Simulation summary

## PtPd2NiGe4 (Pm), -0.5% uniaxial strain along [100]
PBE results
unit-cell parameter a: 5.656 Å
b lattice parameter: 3.644 Å
length of lattice vector c: 6.201 Å
volumetric mass density: 9.836 g cm⁻³
average nearest-neighbor distance: 2.468 Å
minimum distance from Pt to its nearest neighbors: 2.487 Å

## Pb2SSe (R-3m), at 2 GPa
PBE results
unit-cell parameter a: 4.263 Å
length of lattice vector c: 20.88 Å
volumetric mass density: 7.965 g cm⁻³
average nearest-neighbor distance: 2.995 Å
average of the 6 shortest interatomic distances from the Pb site: 3.015 Å